Calculated properties

| crystal | system | theory | remark | result |
|---|---|---|---|---|
| BN in the cubic F-43m structure with 6.25% of the B atoms replaced by Be (5.3×10²¹ cm⁻³) | periodic charge-neutral doping, pristine r2SCAN lattice constants, SOC not included | LAK on r²SCAN geometries | not checked against measurements | valence band maximum minus Fermi energy for the pristine crystal with an equal number of holes in the rigid-band picture 0.515 eV; DOS at the Fermi level in the rigid-band approximation (undoped host, same hole density) 1.6e+22 per eV per cm³ |
| CdTe:P (F-43m, N_P = 2.3×10²⁰ cm⁻³, 1.56% of Te sites) | ordered neutral dopants, r2SCAN+rVV10 lattice parameters of the pristine host, spin-orbit coupling neglected | TASK on r²SCAN geometries | not checked against measurements | distance of EF below the VB edge (undoped host, equal number of holes, jellium countercharge) 0.081 eV |
| R3m γ-InSe with 6.25% P_Se (P concentration 1.1×10²¹ cm⁻³) | bulk layered material, dopants in the neutral charge state, periodically repeated, on the site beside 3 In below the midplane of its layer (along z), pristine-host r2SCAN+rVV10 cell, 3m point symmetry, without SOC | LAK on r²SCAN+rVV10 geometries | not checked against measurements; another form is close in energy, and other methods may prefer it | distance of EF below the VB edge (undoped host, equal number of holes, jellium countercharge) 0.461 eV |
| GaP (F-43m) with C on 1.56% of the P sites (3.9×10²⁰ cm⁻³) | periodic array of neutral dopants, at the undoped r2SCAN lattice, no spin-orbit coupling | TASK on r²SCAN geometries | not checked against measurements | depth of the Fermi level below the VBM 0.142 eV; depth of EF below the CB edge 2.507 eV |
| ZnSe (F-43m) with Li on 6.25% of the Zn sites (1.4×10²¹ cm⁻³) | periodic array of neutral dopants, at the undoped r2SCAN lattice, no spin-orbit coupling | TASK on r²SCAN geometries | not checked against measurements | distance of EF below the VB edge (undoped host, equal number of holes, jellium countercharge) 0.226 eV |
| GaP:Cd (F-43m, N_Cd = 3.9×10²⁰ cm⁻³, 1.56% of Ga sites) | periodic charge-neutral doping, pristine r2SCAN lattice constants, SOC not included | r²SCAN | not checked against measurements | distance of EF below the VB edge (undoped host, equal number of holes, jellium countercharge) 0.137 eV |
| heavily Ga-doped Si3Ge (P-4m2) with 0.694% substitution on the Si sublattice (2.5×10²⁰ cm⁻³) | ordered (non-random) alloy, ordered array of neutral dopants, site adjacent to 2 Si and 2 Ge atoms, undoped-host r2SCAN cell, site point group C2v, SOC off | TASK on r²SCAN geometries | not checked against measurements; another form is close in energy, and other methods may prefer it | distance of EF below the VB edge (undoped host, equal number of holes, jellium countercharge) 0.164 eV |
| indium-doped silicon (Fd-3m) with a substitutional dopant concentration of 3.9×10²⁰ cm⁻³ (0.781 at.%) | periodic charge-neutral doping, pristine r2SCAN lattice constants, SOC not included | r²SCAN | not checked against measurements | depth of the Fermi level below the VBM 0.156 eV; depth of EF below the CB edge 0.817 eV |
| GaSb:Mg (F-43m, N_Mg = 5.5×10²⁰ cm⁻³, 3.12% of Ga sites) | ordered neutral dopants, r2SCAN+rVV10 lattice parameters of the pristine host, spin-orbit coupling neglected | TASK on r²SCAN geometries | not checked against measurements | valence band maximum minus Fermi energy for the pristine crystal with an equal number of holes in the rigid-band picture 0.272 eV; DOS at the Fermi level in the rigid-band approximation (undoped host, same hole density) 3.2e+21 per eV per cm³ |
| AlSb:Cd (F-43m, N_Cd = 2.7×10²⁰ cm⁻³, 1.56% of Al sites) | ordered neutral dopants, r2SCAN+rVV10 lattice parameters of the pristine host, spin-orbit coupling neglected | LAK on r²SCAN geometries | not checked against measurements | distance of EF below the VB edge (undoped host, equal number of holes, jellium countercharge) 0.115 eV |
| GaAlAs2 (space group P-4m2) with 12.5% of the Al atoms replaced by Zn (1.4×10²¹ cm⁻³) | ordered alloy, neutral dopants in a periodic supercell, undoped r2SCAN lattice parameters, without SOC | r²SCAN | not checked against measurements | depth of the Fermi level below the VBM 0.262 eV; depth of EF below the CB edge 1.626 eV |
| 2H-MoTe2 (P63/mmc) with Nb on 4.17% of the Mo sites (5.4×10²⁰ cm⁻³) | bulk layered crystal, periodic array of neutral dopants, at the undoped r2SCAN+rVV10 lattice, no spin-orbit coupling | LAK on r²SCAN+rVV10 geometries | not checked against measurements | valence band maximum minus Fermi energy for the pristine crystal with an equal number of holes in the rigid-band picture 0.121 eV; DOS at the Fermi level in the rigid-band approximation (undoped host, same hole density) 8.2e+21 per eV per cm³ |